Simulation summary

Ca4Nb2O9 (P21/c); r2SCAN meta-GGA; bulk modulus: 130 GPa